VGa2ZnO6 in #15; r²SCAN+U; electrons per atom (filled shells, V 3d): 2.9; band centre from the valence band top (filled shells, V 3d): -3.49 eV; electrons per atom (filled shells, O 2p): 5.0; band centre from the valence band top (filled shells, O 2p): -3.81 eV